Computed values

At the CCSD(T)//ωB97X-D3(BJ) level, gaseous c-C3F6 (name: hexafluorocyclopropane) shows an IP_vert of 12.36 eV and an adiabatic electron affinity EA_ad of 0.14 eV. At the r²SCAN-D4//ωB97X-D3(BJ) level, gaseous AlCl3(CO) (name: carbonyltrichloroaluminium) (remark: not checked against measurements) shows an IP_vert of 10.69 eV, an AIE of 10.58 eV, an EA_v of 0.56 eV, an adiabatic electron affinity EA_ad of 1.80 eV and an anion vertical detachment energy of 2.84 eV. According to B2GP-PLYP-D3(BJ)//ωB97X-D3(BJ), gaseous CHFCl (name: chlorofluoromethyl radical) (remark: not checked against measurements) has an IP_vert of 9.24 eV, an EA_v of -0.05 eV and an anion vertical detachment energy of 2.25 eV. At the PBE0-D3(BJ)//ωB97X-D3(BJ) level, gaseous NiCl2(py) (name: dichloro(pyridine)nickel) (remark: not checked against measurements) shows an IP_vert of 9.50 eV, an EA_v of 1.80 eV, an adiabatic electron affinity EA_ad of 1.88 eV and an anion vertical detachment energy of 2.02 eV. According to PBE0-D3(BJ)//ωB97X-D3(BJ), gaseous BuPO3H2 (name: butylphosphonic acid) has an IP_vert of 10.33 eV. According to PBE0-D3(BJ)//ωB97X-D3(BJ), gaseous CuCp2 (name: bis(cyclopentadienyl)copper) (remark: not checked against measurements) has an IP_vert of 6.95 eV, an adiabatic IP (cation undergoes rearrangement) of 6.25 eV, an EA_v of 1.38 eV and a vertical detachment energy of the rearranged negative ion of 2.26 eV. At the PBE0-D3(BJ)//ωB97X-D3(BJ) level, gaseous SiF3(OMe) (name: trifluoro(methoxy)silane) (remark: not checked against measurements) shows an IP_vert of 11.95 eV and an AIE of 11.01 eV. At the r²SCAN-D4//ωB97X-D3(BJ) level, gaseous HfCpCl2 (name: dichloro(cyclopentadienyl)hafnium) (remark: not checked against measurements) shows an IP_vert of 6.92 eV, an AIE of 6.81 eV and an EA_v of 0.53 eV. At the r²SCAN-D4//ωB97X-D3(BJ) level, gaseous GeMe(SiH3) (name: methyl(silyl)germanium) (remark: not checked against measurements) shows an IP_vert of 8.12 eV, an AIE of 7.60 eV, an EA_v of 1.31 eV, an adiabatic electron affinity EA_ad of 1.49 eV and an anion vertical detachment energy of 1.56 eV. At the r²SCAN-D4//ωB97X-D3(BJ) level, gaseous SeH(OiPr) (name: hydrido(isopropoxo)selenium) (remark: not checked against measurements) shows an IP_vert of 8.88 eV, an adiabatic electron affinity EA_ad of 0.88 eV and an anion vertical detachment energy of 2.24 eV. According to B2GP-PLYP-D3(BJ)//ωB97X-D3(BJ), gaseous CaH2 (name: calcium dihydride) (remark: not checked against measurements) has an IP_vert of 7.93 eV, an adiabatic IP (cation undergoes rearrangement) of 5.64 eV, an EA_v of 0.10 eV, an adiabatic electron affinity EA_ad of 0.57 eV and an anion vertical detachment energy of 0.74 eV. According to ωB97M-V//ωB97X-D3(BJ), gaseous AlMe2(GeH3) (name: (germyl)dimethylaluminium) (remark: not checked against measurements) has an IP_vert of 9.14 eV, an AIE of 8.29 eV, an adiabatic electron affinity EA_ad of 0.41 eV and an anion vertical detachment energy of 1.16 eV. At the CCSD(T)//ωB97X-D3(BJ) level, gaseous CaMe2 (name: dimethylcalcium) (remark: not checked against measurements) shows an IP_vert of 7.53 eV, an AIE of 7.11 eV, an EA_v of 0.53 eV, an adiabatic electron affinity EA_ad of 0.67 eV and an anion vertical detachment energy of 0.75 eV. At the ωB97M-V//ωB97X-D3(BJ) level, gaseous Y(MeCp)3 (name: tris(methylcyclopentadienyl)yttrium) (remark: not checked against measurements) shows an IP_vert of 7.10 eV and an AIE of 6.94 eV. According to r²SCAN-D4//ωB97X-D3(BJ), gaseous SnCl(OEt) (name: chloro(ethoxo)tin) (remark: not checked against measurements) has an IP_vert of 9.45 eV, an AIE of 9.02 eV, an EA_v of 0.88 eV, an adiabatic electron affinity EA_ad of 1.14 eV and an anion vertical detachment energy of 1.29 eV. At the r²SCAN-D4//ωB97X-D3(BJ) level, gaseous NiHBr (name: bromohydridonickel) (remark: not checked against measurements) shows an IP_vert of 10.20 eV, an adiabatic IP (cation undergoes rearrangement) of 8.83 eV, an EA_v of 2.23 eV, an adiabatic electron affinity EA_ad of 2.39 eV and an anion vertical detachment energy of 2.60 eV. According to ωB97M-V//ωB97X-D3(BJ), gaseous YCl2Br (name: bromodichloroyttrium) (remark: not checked against measurements) has an IP_vert of 10.89 eV, an AIE of 10.17 eV, an EA_v of 1.37 eV, an adiabatic electron affinity EA_ad of 1.51 eV and an anion vertical detachment energy of 1.65 eV. At the CCSD(T)//ωB97X-D3(BJ) level, gaseous LaI2(OH) (name: hydroxodiiodolanthanum) (remark: not checked against measurements) shows an IP_vert of 9.22 eV, an adiabatic IP (cation undergoes rearrangement) of 8.36 eV and an adiabatic electron affinity EA_ad of 1.34 eV. According to CCSD(T)//ωB97X-D3(BJ), gaseous Mo(CO)3 (name: tricarbonylmolybdenum) has an IP_vert of 8.31 eV and an AIE of 8.09 eV. At the ωB97M-V//ωB97X-D3(BJ) level, gaseous InH(NH2)2 (name: diamidohydridoindium) (remark: not checked against measurements) shows an IP_vert of 8.98 eV, an AIE of 8.44 eV, an adiabatic electron affinity EA_ad of 0.28 eV and an anion vertical detachment energy of 1.15 eV. According to r²SCAN-D4//ωB97X-D3(BJ), gaseous In(vinyl)3 (name: trivinylindium) (remark: not checked against measurements) has an IP_vert of 8.71 eV, an AIE of 7.94 eV, an EA_v of 0.39 eV, an adiabatic electron affinity EA_ad of 0.71 eV and an anion vertical detachment energy of 1.36 eV. According to B2GP-PLYP-D3(BJ)//ωB97X-D3(BJ), gaseous MgH(NHMe) (name: hydrido(methylamido)magnesium) (remark: not checked against measurements) has an IP_vert of 8.02 eV, an AIE of 7.73 eV, an adiabatic electron affinity EA_ad of 0.16 eV and an anion vertical detachment energy of 0.68 eV. According to ωB97M-V//ωB97X-D3(BJ), gaseous TaH2 (name: tantalum dihydride) (remark: not checked against measurements; a ground state's spin is unsure) has an IP_vert of 7.46 eV, an AIE of 7.34 eV and an adiabatic electron affinity EA_ad of 0.91 eV. According to r²SCAN-D4//ωB97X-D3(BJ), gaseous GaCl3(PH3) (name: trichloro(phosphine)gallium) (remark: not checked against measurements) has an IP_vert of 10.20 eV, an adiabatic electron affinity (optimised anion fragmented but still loosely held together) of 1.46 eV and a negative-ion vertical detachment energy (ion made up of loosely held fragments) of 3.43 eV. According to PBE0-D3(BJ)//ωB97X-D3(BJ), gaseous SbOF3 (name: trifluorooxoantimony) (remark: not checked against measurements) has an IP_vert of 12.06 eV, an AIE of 11.45 eV, an EA_v of 1.86 eV, an adiabatic electron affinity EA_ad of 2.95 eV and an anion vertical detachment energy of 4.42 eV. At the B2GP-PLYP-D3(BJ)//ωB97X-D3(BJ) level, gaseous TiCl2(NEtMe) (name: dichloro(ethylmethylamido)titanium) (remark: not checked against measurements) shows an IP_vert of 7.37 eV, an adiabatic IP (cation undergoes rearrangement) of 7.09 eV, an EA_v of 0.66 eV, an adiabatic electron affinity EA_ad of 1.11 eV and an anion vertical detachment energy of 1.61 eV. At the CCSD(T)//ωB97X-D3(BJ) level, gaseous ReO3Me (name: methyltrioxorhenium) shows an IP_vert of 11.96 eV. At the r²SCAN-D4//ωB97X-D3(BJ) level, gaseous RuO2F (name: fluorodioxoruthenium) (remark: not checked against measurements; the double hybrid and the other functionals disagree) shows an IP_vert of 10.57 eV. At the ωB97M-V//ωB97X-D3(BJ) level, gaseous GeMe3(CF3) (name: trimethyl(trifluoromethyl)germane) (remark: not checked against measurements) shows an IP_vert of 10.78 eV and an AIE of 9.45 eV. According to ωB97M-V//ωB97X-D3(BJ), gaseous In(NEtMe)2 (name: bis(ethylmethylamido)indium) (remark: not checked against measurements; spin-contaminated) has an IP_vert of 6.91 eV. At the ωB97M-V//ωB97X-D3(BJ) level, gaseous Pt(acac)2 (name: bis(acetylacetonato)platinum) (remark: not checked against measurements) shows an IP_vert of 7.69 eV, an AIE of 7.47 eV, an adiabatic electron affinity EA_ad of 0.02 eV and an anion vertical detachment energy of 0.25 eV. According to CCSD(T)//ωB97X-D3(BJ), gaseous P(NH2)3 (name: triaminophosphine) (remark: not checked against measurements) has an IP_vert of 8.51 eV and an AIE of 7.60 eV.